Computed values

When aluminum rhenium oxide (AlReO4) (I-4m2) is calculated with DFT-r2SCAN, the shear elastic modulus is 76 GPa and the Young's modulus E is 203 GPa.
When the (01-12) surface of Mn4GeSi3 (R3) is calculated with DFT-r2SCAN, the γ_surf is 1.6 J/m2.
We ran DFT-HSE06 on SiS (Pmma) and found that its computed E_gap is 0.9 eV.
We ran DFT-r2SCAN on the Co-Ni-Ga compound CoNiGa8 (I4/mmm) and found that its calculated density is 6.64 g cm⁻³, its atomization energy per atom is 3.31 eV per atom and its electronic density of states at the Fermi level N(E_F) is 0.497 per eV per atom.
When barium mercury tantalum oxide (Ba2HgTaO6) (Fm-3m) is calculated with DFT-r2SCAN, the shear elastic modulus is 25 GPa and the Young's modulus E is 72 GPa.
When double perovskite barium nickel tungstate is calculated with HSE06, on the structure from r2SCAN+U, of the electrons alone, at long wavelengths, the birefringence Δn is 0.000 and the refractive index is 2.127.
When rubidium oxide (Rb4O) (P2/c) is calculated with optB86b-vdW, the ΔE_f is -0.7 eV per atom.
We ran r2SCAN+rVV10 on Hg3As2Se6 (I-43m) and found that its ΔE_f is -0.2 eV per atom.
When Na2AlNbO5 (Cc) is calculated with DFT-HSE06, the computed E_gap is 4.3 eV.
When LiCaPdAgSb2 (R3m) is calculated with r2SCAN+rVV10, the difference in reflectivity between polarization directions at a wavelength of 633 nm is 19 points and the a* − b* is 60.
When GaSbO4 (gallium antimonate) (Cmmm) (temperature: 300) is calculated with DFT-r2SCAN, the c-axis κ_lat at 300 K from first-principles Boltzmann transport (r²SCAN) is 44.54 W/m·K.
When TlSbSeS (P-1) is calculated with r2SCAN+rVV10, the ΔE_f is -0.4 eV per atom.
When Pt3Cu2ZnH2 (P4/mmm) is calculated with DFT-r2SCAN, the cell volume per atom is 11 Å3/atom.
We ran r2SCAN+U on langbeinite-type Tl2Ni2(SO4)3 and found that its calculated density is 5.49 g cm⁻³ and its E_compound − E_competing phases is -4 meV atom⁻¹.
We ran DFT-r2SCAN on Li5Ni4AlTi2O12 (C2) and found that its ΔE_f is -2.3 eV per atom.
We ran DFT-HSE06 on BiSnTe4 (P-3m1) (remark: without spin-orbit coupling) and found that its computed E_gap is 0.5 eV.
We ran revTPSS on Ho2Sc3Se2S4 (C2/m) and found that its ΔE_f is -2.0 eV per atom.
When Cu6Cr3RhMo4O24 (P1) is calculated with DFT-r2SCAN, the calculated density is 5.60 g cm⁻³, the E_compound − E_competing phases is 96 meV atom⁻¹ and the atomization energy per atom is 5.00 eV per atom.
When sodium barium sulfide (Na2BaS4) (I4/mcm) is calculated with DFT-HSE06, the computed E_g^dir is 3.02 eV and the computed band gap with SOC is 2.51 eV.
We ran r2SCAN+rVV10 on yttrium zirconium nitride (Y4ZrN5) (I4/m) and found that its shear elastic modulus is 142 GPa and its Young's modulus E is 341 GPa.
We ran Boltzmann equation in PET-MAD, on a structure that the potential relaxed and DFT didn't on BSCl (P63mc) (temperature: 300, grain: 20) and found that its Tr(κ_L)/3 at 300 K (BTE, ML interatomic potential) is 32.54 W/m·K, its phonon thermal conductivity in the direction of highest conductivity at 300 K from Boltzmann transport calculations with an ML potential is 48.17 W/m·K, its lattice thermal conductivity along the least conductive direction at 300 K (BTE, machine-learned potential) is 1.27 W/m·K, its κ_L anisotropy (max/min) at 300 K from the phonon BTE with an ML potential is 38.04, its mean lattice contribution to the thermal conductivity at 300 K with all elements monoisotopic (Boltzmann equation, machine-learnt potential) is 36.11 W/m·K and its MLIP-predicted mean relative line width of the phonon modes at 300 K from the Peierls-Boltzmann equation is 0.62 %.
We ran linear response in r2SCAN on magnesium boride (Mg3B4) (R-3m) (spin-orbit: if heavy) and found that its λ is 0.49.
We ran DFT-r2SCAN on titanium vanadium boride (TiVB2) (Amm2) and found that its electron-phonon resistivity at 300 K is 14 μΩ cm.
We ran DFT-r2SCAN on TaSiP (P4/nmm) and found that its net magnetization is 0.0 Bohr magnetons per atom.
When chalcopyrite zinc silicon arsenide is calculated with r2SCAN+rVV10, the cell volume per atom is 21 Å3/atom.
We ran DFT-PBEsol on half-Heusler MgAuSn (F-43m) and found that its calculated density is 8.54 g cm⁻³, its E_compound − E_competing phases is -68 meV atom⁻¹ and its electronic density of states at the Fermi level N(E_F) is 0.34 per eV per atom.
We ran HSE06 with independent particles on magnesium mercury sulfide (MgHg5S6) (C2) (wavelength: 193) and found that its linear absorption coefficient at a wavelength of 193 nm from HSE06 hybrid-functional bands is 112.90 per μm and its electronic dielectric constant ε_∞ (HSE06, IPA) is 5.70.
When Ca4ZnAl2Si3Te2 (R3m) is calculated with DFT-HSE06, the calculated density is 3.46 g cm⁻³ and the E_compound − E_competing phases is 45 meV atom⁻¹.
We ran r2SCAN+rVV10 on thulium silver telluride (TmAgTe2) (P3m1) and found that its ΔE_f is -1.0 eV per atom.
We ran DFT-r2SCAN on lanthanum scandium telluride (LaScTe2) (R-3m) and found that its ΔE_f is -1.5 eV per atom.
When the Pd-Pt-Be compound PdPtBe4 (F222) is calculated with phonons alone in PBEsol, at 300 K, with spin-orbit coupling, the resistivity due to phonon scattering at 300 K, calculated with spin-orbit interaction is 16.82 μΩ cm and the electronic mean free path ℓ at T = 300 K with spin–orbit interaction is 12.6 nm.
When NaY2Hf4C2N5 (R-3m) is calculated with DFT-r2SCAN, the shear elastic modulus is 112 GPa and the Young's modulus E is 274 GPa.